DFT results

Task: estimate the optB88-vdW//rev-vdW-DF2 result for cyclic CH2CH2CHCHCH2CHCHCH adsorbed on the Rh(211) surface (remark: the same calculation in rev-vdW-DF2 missed its lab check).
Answer: formation energy (reference species: CH4(g), H2(g)) 5.61 eV

Q: What does HSE06 give for an O vacancy that has trapped two H in amorphous In–Ga–Zn oxide of composition In:Ga:Zn = 1:3:6 (mean over sites, Fermi level at the conduction band minimum, against ½O2 and ½H2) (remark: a learned potential made the glass; not checked against measurements)?
A: The formation energy of the defect in the +2 charge state is 3.20 eV and the formation energy of the defect in the 0 charge state is 3.69 eV.